First-principles data

Ga2AlN3 (space group #44) | the Bethe-Salpeter equation for an X-ray absorption spectrum (on r2SCAN's bands) | BSE-calculated cross-section σ at the first peak of the nitrogen K-edge NEXAFS spectrum: 3.09 Mb
aragonite (calcium carbonate) | HSE06 hybrid DFT | calculated minimum direct energy gap: 6.26 eV | crystal density: 2.91 g/cm³ | energy relative to competing phases: 21 meV/atom; vs experiment: density 2.947 g/cm³ (aragonite, measured specific gravity)
MgNiSi2O6 (space group #15) | Boltzmann equation in r2SCAN+U (remark: without scattering by spins) | lattice thermal conductivity anisotropy κ_max/κ_min at 300 K (r2SCAN+U, BTE): 2.02 | lattice thermal conductivity along the least conductive direction at 300 K (BTE, r2SCAN+U): 9.25 W/(m·K) | average lattice thermal conductivity at 300 K (r2SCAN+U): 12.8 W/(m·K)
AgZnGaTe3 (space group #20), temperature: 300 | r2SCAN+rVV10 | c-axis lattice thermal conductivity at 300 K from the Boltzmann transport equation with r2SCAN: 2.96 W/(m·K)
Rh3Si5 (space group #14) | r2SCAN meta-GGA | formation energy from the elements: -0.62 eV atom⁻¹
Mg2SnSiN4 (space group #121) | r2SCAN+rVV10 | magnetization M: 0.00 μB per atom
As2Se (space group #164) | r2SCAN+D4 | formation energy from the elements: -0.05 eV atom⁻¹
CsSbAsS4 (space group #2) | r2SCAN+rVV10 | crystal density: 4.01 g/cm³ | energy relative to competing phases: 0 meV/atom | atomisation energy per atom: 3.30 eV atom⁻¹
MgZnGa2 (space group Pnma) | r2SCAN meta-GGA | Drude plasma frequency calculated with r2SCAN: 5.67 eV | 300 K resistivity of 8-nm-wide square nanowires calculated with the r²SCAN functional: 24.6 uOhm cm | phonon-limited resistivity at 77 K from the Ziman formula (r2SCAN): 3.27 uOhm cm | electron transport lifetime τtr at 300 K (Drude model, r2SCAN): 8.7 fs | phonon-limited (1/ρ)(dρ/dT) at T = 300 K: 0.352 % per K | resistivity anisotropy ρ_max/ρ_min (r2SCAN): 2.64
Zn2NI (space group Pnma) | r2SCAN meta-GGA | G-modulus: 25 GPa | elastic modulus: 65 GPa
MgTiIn2 (space group #123) | r2SCAN+rVV10 | crystal density: 6.12 g/cm³ | energy relative to competing phases: 67 meV/atom | atomisation energy per atom: 3.16 eV atom⁻¹ | electronic density of states at the Fermi level N(EF): 0.53 per eV per atom
CrSiSe3 (space group #148), temperature: 300 | Boltzmann equation in the hybrid HSE06+D3 (remark: without scattering by spins) | direction-averaged lattice thermal conductivity κ_lat at 300 K from the HSE06 phonon BTE: 16.66 W/(m·K) | lowest principal lattice thermal conductivity (LTC) at 300 K from an HSE06 phonon BTE calculation: 3.26 W/(m·K) | κL anisotropy (max/min) at 300 K from the HSE06 phonon BTE: 7.17
KLiZn3O4 (space group #8) | HSE06 hybrid DFT | calculated energy gap: 3.35 eV
Mn4H7 (space group P-43m) | r2SCAN+rVV10 | maximum on-site magnetic moment: 2.80 Bohr magnetons | magnetisation μ0M: 2.04 T | Fermi-level spin polarization magnitude: 60 % | energy gain of the FM state over the most stable alternative spin configuration: 167 meV per magnetic atom
BaSrZr2O6 (space group #65) | r2SCAN meta-GGA | magnetization M: 0.00 μB per atom
K3Nd(PO4)2 (space group #11) | r2SCAN+rVV10 (remark: 4f moments left out) | magnetization M: 0.00 μB per atom
Mg3HgTe4 (space group #215), temperature: 300 | DFT (PBEsol) | lattice thermal conductivity κl parallel to c at T = 300 K from Boltzmann transport calculations with the PBEsol functional: 2.20 W/(m·K)
alpha-aluminum oxide (space group #167), temperature: 900 | r2SCAN meta-GGA | c-axis lattice thermal conductivity at 900 K from the Boltzmann transport equation with r2SCAN: 10.80 W/(m·K)
Zr3ZnB (space group #63) | r2SCAN meta-GGA | electrical resistivity due to phonon scattering at 300 K along the least resistive direction: 49.90 uOhm cm
In2Ti2O7 (space group #12) | HSE06 hybrid DFT | calculated minimum direct energy gap: 4.88 eV | calculated band gap with SOC: 4.88 eV | crystal density: 4.84 g/cm³ | energy relative to competing phases: 16 meV/atom
BiCuTe2 (space group #62) | Boltzmann equation in r2SCAN+rVV10 | mean relative phonon linewidth at 300 K (r2SCAN): 3.1 %
Ga4BiSb3 (space group #215) | DFT (PBEsol) | magnetization M: 0.00 μB per atom
Hf6N5 (space group #12), (10-1) facet | DFT (PBEsol) | WF: 2.82 eV
La4IrHg (space group #216) | r2SCAN meta-GGA | crystal density: 8.72 g/cm³ | energy relative to competing phases: 4 meV/atom | atomisation energy per atom: 4.46 eV atom⁻¹ | electronic density of states at the Fermi level N(EF): 0.70 per eV per atom